Calculated properties

crystal  case  theory  shortest distance from the central selenium atom to a ligand oxygen atom [angstrom]  longest Se–O distance from the central atom to a ligand [angstrom]  O–Se–O angle [deg]
gaseous Se(OH)(OEt)⁻  doublet, anion of: ethoxo(hydroxo)selenium  ωB97X-D3(BJ)  1.987  2.016  162